First-principles data

Compound; System; Method; Shortest In-Se distance [Å]
one In atom on free-standing monolayer 1T-HfSe2 with one Se vacancy in the upper face; where it lands from above; r2SCAN+rVV10; 3.23